DFT results

- Ge(110) with a full top-site H termination (one H per top Ge atom) after adsorbing 0.7 HCl per nm², cell area 1.36 nm²: r²SCAN+rVV10 (remark: a rebuilt layer, which a real surface needn't reach) ⟨q_Bader⟩, added H, CN_Ge = 1 -0.33 e, r(H-Ge), average bond length for added H atoms bonded to 1 Ge 1.535 Å
- β-Si3N4(0001) with 6.0 OH and 6.0 NH per nm², after replacing 4.0 OH per nm² by Br, 1.50 nm² cell: r²SCAN+rVV10 (remark: the starting surface has a lower form) ⟨q_Bader⟩, added Br, CN_Si = 1 -0.73 e, r(Br-Si), average bond length for added Br atoms bonded to 1 Si 2.247 Å
- S adsorbed on clean Rh(111), coverage 1.3 nm⁻², cell area 0.75 nm²: r²SCAN+rVV10 (remark: r2SCAN+rVV10's magnetism here may be an artefact) Bader charge averaged over added sulfur atoms that occupy fcc hollow sites and bind 3 Rh each -0.28 e, average S-Rh bond length for added S at an fcc hollow site bonded to 3 Rh 2.243 Å
- initially bare InP(110), after adsorbing 2.7 F per nm², 1.47 nm² cell: r²SCAN+rVV10 (remark: a rebuilt layer, which a real surface needn't reach) ⟨q_Bader⟩, added F, CN_In = 1 -0.73 e, r(F-In), average bond length for added F atoms bonded to 1 In 1.953 Å
- initially bare Si(111)-(2×2) adatom–rest-atom surface after adsorption of 5.9 HCl per nm², cell area 1.53 nm²: r²SCAN+rVV10 (remark: a rebuilt layer, which a real surface needn't reach) ⟨q_Bader⟩, added Cl, CN_Si = 1 -0.76 e, r(Cl-Si), average bond length for added Cl atoms bonded to 1 Si 2.048 Å
- initially bare Cu₂O(111), after replacing 4.8 O per nm² by 2 Cl each, cell area 1.24 nm²: r²SCAN+rVV10 (remark: a rebuilt layer, which a real surface needn't reach) ⟨q_Bader⟩, added Cl, CN_Cu = 2 -0.53 e, r(Cl-Cu), average bond length for added Cl atoms bonded to 2 Cu 2.141 Å
- initially bare diamond(100), with symmetric dimers (2×1), after adsorbing 7.9 HCl per nm², 1.01 nm² cell: r²SCAN+rVV10 (remark: r2SCAN+rVV10's magnetism here may be an artefact) ⟨q_Bader⟩, added H, CN_C = 1 0.08 e, r(H-C), average bond length for added H atoms bonded to 1 C 1.083 Å
- C54-TiSi₂(001), restructured from the clean surface, after adsorbing 11.5 S per nm², cell area 1.57 nm²: r²SCAN+rVV10 (remark: a rebuilt layer, which a real surface needn't reach) ⟨q_Bader⟩, added S, CN_Ti = 4 -1.08 e, r(S-Ti), average bond length for added S atoms bonded to 4 Ti 2.519 Å
- N adsorbed on clean Nb(110), coverage 6.5 nm⁻², cell area 0.92 nm²: r²SCAN+rVV10 (remark: a rebuilt layer, which a real surface needn't reach) ⟨q_Bader⟩, added N, CN_Nb = 5 -1.67 e, r(N-Nb), average bond length for added N atoms bonded to 5 Nb 2.143 Å
- O adsorbed on clean Ta(110), coverage 6.5 nm⁻², cell area 0.92 nm²: r²SCAN+rVV10 ⟨q_Bader⟩, added O, CN_Ta = 3 -1.26 e, r(O-Ta), average bond length for added O atoms bonded to 3 Ta 2.039 Å
- α-quartz SiO₂(0001), F coverage 9.7 nm⁻², following replacement of 2.1 O nm⁻² with 2 F per replaced O, cell area 1.44 nm²: r²SCAN+rVV10 ⟨q_Bader⟩, added F, CN_Si = 1 -0.86 e, r(F-Si), average bond length for added F atoms bonded to 1 Si 1.570 Å
- initially bare rutile TiO2(110), after replacing 0.9 O per nm² by S, cell area 1.15 nm²: r²SCAN+rVV10 (remark: sensitive to the slab's thickness) ⟨q_Bader⟩, added S, CN_Ti = 2 -0.86 e, r(S-Ti), average bond length for added S atoms bonded to 2 Ti 2.296 Å
- bixbyite-type Y₂O₃(111) with 3.1 HBr per nm² adsorbed on the clean surface, cell area 1.94 nm²: r²SCAN+rVV10 (remark: a rebuilt layer, which a real surface needn't reach) ⟨q_Bader⟩, added H, CN_O = 1 0.58 e, r(H-O), average bond length for added H atoms bonded to 1 O 0.963 Å
- slab of AlN(0001) passivated with OH on ¾ of its uppermost Al atoms and H₂O on the remaining ¼, at an added HF coverage of 6.0 per nm², cell area 1.00 nm²: r²SCAN+rVV10 (remark: a rebuilt layer, which a real surface needn't reach; the polar slab has an unscreened field; the starting surface has a lower form) ⟨q_Bader⟩, added F, CN_Al = 1 -0.89 e, r(F-Al), average bond length for added F atoms bonded to 1 Al 1.694 Å
- originally adsorbate-free NiSi(010) (space group setting Pnma, shortest cell edge b) after an uptake of 14.2 O atoms/nm², cell area 1.13 nm²: r²SCAN+rVV10 (remark: a rebuilt layer, which a real surface needn't reach; the starting surface has a lower form) ⟨q_Bader⟩, added O, CN_Si = 2 -1.66 e, r(O-Si), average bond length for added O atoms bonded to 2 Si 1.634 Å
- initially bare ZrN(100), after replacing 1.2 N per nm² by 3 F each, cell area 0.84 nm²: r²SCAN+rVV10 ⟨q_Bader⟩, added F, CN_Zr = 2 -0.79 e, r(F-Zr), average bond length for added F atoms bonded to 2 Zr 2.180 Å
- bare m-ZrO₂(001) + 0.9 HCl(ads)/nm² in a rearranged geometry, cell area 1.07 nm²: r²SCAN+rVV10 ⟨q_Bader⟩, added H, CN_O = 1 0.60 e, r(H-O), average bond length for added H atoms bonded to 1 O 0.962 Å
- initially bare tetragonal SrTiO3(001), TiO2-ended, after replacing 5.0 O per nm² by 2 Cl each, 1.21 nm² cell: r²SCAN+rVV10 (remark: a rebuilt layer, which a real surface needn't reach) mean Bader partial charge of newly added chlorine bonded to 2 strontium and 1 titanium -0.72 e, average Cl–Ti bond distance of added Cl atoms bonded to 2 Sr and 1 Ti 2.439 Å, avg. Cl–Sr bond length, added Cl coordinated by 2 Sr and 1 Ti atoms 2.950 Å
- a rearranged form of fluorinated hexagonal La2O3(0001), with F, after adsorbing 6.7 HF per nm², 1.20 nm² cell: r²SCAN+rVV10 (remark: a rebuilt layer, which a real surface needn't reach) ⟨q_Bader⟩, added H, CN_O = 1 0.58 e, r(H-O), average bond length for added H atoms bonded to 1 O 0.967 Å
- initially bare Si-Co-Si-trilayer-terminated CoSi₂(111) after adsorption of 0.9 I per nm², cell area 1.10 nm²: r²SCAN+rVV10 mean Bader partial charge of newly added iodine bonded to 1 cobalt and 1 silicon -0.29 e, avg. I–Co bond length, added I coordinated by 1 Co and 1 Si atoms 2.644 Å, average I–Si bond distance of added I atoms bonded to 1 Co and 1 Si 2.638 Å
- HBr-adsorbed rutile SnO₂(110) (surface density 3.1 HBr nm⁻², no preadsorbed species), cell area 1.29 nm²: r²SCAN+rVV10 (remark: sensitive to the slab's thickness) ⟨q_Bader⟩, added H, CN_O = 1 0.62 e, r(H-O), average bond length for added H atoms bonded to 1 O 0.979 Å